DFT results

- PtPd5 (space group C2/m), (100) surface, 4.5 Å film: DFT-PBEsol surface energy 1.72 J/m²
- Au3V (space group I4/mmm, #139): DFT-r2SCAN density of states within about 0.4 eV of the Fermi level 0.670 states/eV per atom, largest spin moment on one atom 2.562 μB
- Cu2Nb(100) (space group I4/mmm, #139), 8.1 Å thick: DFT-r2SCAN mean distance to the nearest neighbour 2.504 Å, distance between the film's outermost nuclei 6.651 Å, shortest distance between two atoms 2.437 Å
- MgBe2Se3 (space group Cc), (010) surface, 5.8 Å film: HSEsol calculated smallest direct gap 3.361 eV
- Ni3Co4(0001) (space group P63/m, #176), 5.9 Å thick: DFT-r2SCAN surface energy 2.23 J/m²
- BiSnIn (space group I4mm, #107): r2SCAN+SOC (remark: doubtful: it includes the strain energy of another functional's geometry) energy of formation 0.16 eV per atom
- AgZnGaSe3 (space group Cm), (010) surface, 6.0 Å film: DFT-PBEsol calculated smallest direct gap 1.464 eV
- Ni12W2Re (space group I4/m, #87): HISS+SOC calculated band gap 0.00 eV
- CoTi2 (space group I4/mcm, #140), neutral Ti monovacancy (VTi), 24-site supercell, μ_Co at the Co-rich limit: DFT-PBEsol defect formation energy 1.91 eV
- Cr5V (space group Cmmm, #65): mTASK density of states within about 0.4 eV of the Fermi level 0.517 states/eV per atom
- Al5PSb2As2 (space group Cm, #8): DFT-PBEsol Vickers hardness (empirical estimate) 5.358 GPa, longitudinal speed of sound in a polycrystal 5.488 km/s, transverse speed of sound in a polycrystal 3.074 km/s, elastic Debye temperature 349.6 K
- gadolinia, film with its surfaces parallel to the (11-20) planes, thickness ~7 Å, Ga replacing the outermost Gd atoms: HISS largest spin moment on one atom 6.864 μB
- gadolinium vanadate(001) (space group I41/a, #88), 5.6 Å thick: BEEF-vdW ionization potential 7.47 eV
- Sn3Ba, film with its surfaces parallel to the (0001) planes, thickness ~8 Å, Ge replacing the outermost Sn atoms: DFT (LDA) (remark: doubtful) density of states within about 0.2 eV of the Fermi level 0.843 states/eV per atom
- BiYO2I2, Se substitutional on I (SeI) (next to 1 Bi, 4 I, 4 O and 4 Y) in a sheet, 1 of 8 replaced: DFT-r2SCAN (remark: doubtful) ionization potential 6.49 eV
- LaLuO2(11-20) (space group R-3m, #166), 10.1 Å thick: DFT-HSE06 density of states within about 0.2 eV of the Fermi level 0.325 states/eV per atom
- Rh5Ru4 (space group I4/mmm, #139): DFT-PBEsol density of states within about 0.2 eV of the Fermi level 0.935 states/eV per atom, shear modulus (Hill average) 198.7 GPa, Young's modulus (Hill average) 492.4 GPa, elastic constant C11 598.0 GPa, elastic constant C12 130.6 GPa, elastic constant C13 215.5 GPa
- Ni8SnAs2 (space group P-1), (100) surface, 12.3 Å film: MS-PBEl work function 4.64 eV
- Al3ZnSr2 (space group Cm, #8), La substitutional on Sr (LaSr) (site 2 of 2), 1 of 8 replaced: DFT-r2SCAN density of states within about 0.4 eV of the Fermi level 0.360 states/eV per atom
- ZnMgCdO3 (space group Cmc21, #36): GW (G0W0 from r2SCAN) calculated band gap 2.39 eV
- NiSc5Mg4 (space group P4/mmm, #123): DFT-r2SCAN volume 21.9 Å³ per atom
- Sn2Cu4AgPd (space group Pm, #6), neutral Cu monovacancy (VCu) (site 3 of 4), supercell size: 32 atoms: r2SCAN+SOC density of states within about 0.4 eV of the Fermi level 0.313 states/eV per atom
- Zn4Ni5Cr (space group P4/mmm, #123): DFT-PBEsol volume 11.3 Å³ per atom
- LaBrI2(001) (space group P21/m, #11), 15.0 Å thick: DFT-HSE06 electron affinity 3.47 eV